First-principles data

According to r2SCAN+rVV10 shifted to the HSE06 gap, C18H14N4O2S in P-1 has a static refractive index n(0) of 1.90, a high-frequency relative permittivity of 3.62, an optical constant n at 589 nm of 2.06, a static electronic birefringence of 0.358, a double refraction for 589 nm light of 0.578 and an energy at which direct absorption first reaches 1 per micrometre of 2.29 eV.
At the r²SCAN level, La2ZrRh4Ge3 (lanthanum zirconium rhodium germanide) in P-4m2, no. 115 shows a lanthanum 5d density of states at the Fermi energy per eV per lanthanum atom of 0.52, a lanthanum 4f density of states at the Fermi energy per eV per lanthanum atom of 0.075, a zirconium 4d density of states at the Fermi energy per eV per zirconium atom of 0.67, a rhodium 4d density of states at the Fermi energy per eV per rhodium atom of 0.31, a germanium 4s density of states at the Fermi energy per eV per germanium atom of 0.028 and a germanium 4p density of states at the Fermi energy per eV per germanium atom of 0.30.
According to r2SCAN+rVV10, stannite-type Cu2ZnGeTe4 has a Bader volume averaged over Cu sites of 16.6 Å³, a Bader volume averaged over Zn sites of 17.2 Å³, a Bader volume averaged over Ge sites of 21.1 Å³ and a Bader volume averaged over Te sites of 35.6 Å³.
At the r2SCAN+rVV10 level, C2H9ClFeN3O3S in P-1, no. 2 shows a mean net atomic charge of Cl from Bader analysis of -0.75 e.